| compound | symmetry | case | functional | result |
|---|---|---|---|---|
| tetragonal ordered Ta₀.₅Nb₀.₅CoSi | P4̄m2, tetragonal | +1.5% biaxial strain in (001), no Poisson relaxation | PBEsol | frequency of the lowest Γ-point optical mode (negative values denote imaginary frequencies) 144.2 cm⁻¹ |
| monoclinic C4 Cd1 N4 Pb1 S4 | C2, monoclinic | - | HSE06 | frequency of the lowest Γ-point optical mode (negative values denote imaginary frequencies) 40.91 cm⁻¹ |
| tetragonal Al1 Mg2 Na1 S4 | I4̄2m, tetragonal | biaxial ε∥ = -2.4%, (100) plane | r2SCAN+D3(BJ) | frequency of the lowest Γ-point optical mode (negative values denote imaginary frequencies) 113.0 cm⁻¹; ε∞ (isotropic average) 3.802; directionally averaged long-wavelength refractive index 1.950 |
| Zr4CN3 | R-3m | - | r2SCAN | frequency of the lowest Γ-point optical mode (negative values denote imaginary frequencies) 121.3 cm⁻¹ |
| tetragonal Li1 Ni2 P2 | I4/mmm, tetragonal | - | optB88-vdW | frequency of the lowest Γ-point optical mode (negative values denote imaginary frequencies) 147.8 cm⁻¹ |
| La2AuAg3 | Pmm2 | at 1 GPa | PET-OMat-S (machine-learned potential) | frequency of the lowest Γ-point optical mode (negative values denote imaginary frequencies) 50.64 cm⁻¹ |
| tetragonal Al1 Ba1 Bi2 Li1 | I4̄m2, tetragonal | - | PET-OMat-S (machine-learned potential) | frequency of the lowest Γ-point optical mode (negative values denote imaginary frequencies) 52.35 cm⁻¹ |
| monoclinic ordered Ga₀.₄Al₀.₆As | Cm, monoclinic | ε_[100] = -2.4%, uniaxial | HSE06 | frequency of the lowest Γ-point optical mode (negative values denote imaginary frequencies) 75.11 cm⁻¹ |
| Mn5Fe | P-62m | +2.25% shear strain between [11-20] and [1-100] | r2SCAN | frequency of the lowest Γ-point optical mode (negative values denote imaginary frequencies) -119.4 cm⁻¹ |
| orthorhombic Cu1 O3 Sr2 | Immm, orthorhombic | +2% biaxial strain in (010), no Poisson relaxation | PBEsol | frequency of the lowest Γ-point optical mode (negative values denote imaginary frequencies) 111.8 cm⁻¹ |
| orthorhombic ordered PbHf₀.₅Ti₀.₅O₃ | Imm2, orthorhombic | at 12 GPa | HISS+SOC | frequency of the lowest Γ-point optical mode (negative values denote imaginary frequencies) 57.36 cm⁻¹ |
| TiHfSSe3 | P3m1 | at 0.5 GPa | rVV10 | frequency of the lowest Γ-point optical mode (negative values denote imaginary frequencies) 27.07 cm⁻¹ |